We ran r2SCAN+U on tetragonal Mg₃₀NiMnO₃₂ (P4/mmm, No. 123) and found that its average Mg Bader charge is 1.74 e, its average Ni Bader charge is 1.24 e, its average Mn Bader charge is 1.47 e and its average O Bader charge is -1.72 e.
When AuPdRhY (#47) is calculated with r2SCAN, the real permittivity ε′ at 633 nm is 13 and the absorptive part ε$_{2}$ of the complex permittivity for 633 nm light is 22.
We ran r2SCAN on TlScB$_{2}$O$_{6}$ (#148) and found that its CBM effective mass is 1.00 mₑ.
When GaPd$_{8}$Sb$_{2}$ (#12) is calculated with r2SCAN, the volume is 16.3 Å3/atom.